DFT results

r2SCAN+rVV10 predicts that the reaction O-TaCl4* + ZnEt2 → O-TaEtCl3* + ZnEtCl (ligand swap with a co-reactant; following O-H* + TaCl5 → O-TaCl4* + HCl; the grafted Ta is bonded to one O and one OH of the surface) on α-cristobalite SiO2(101) with 4.9 single silanols per nm² (1.63 nm² cell) has a d(Ta-C) of the new bond, product of 2.14 angstrom.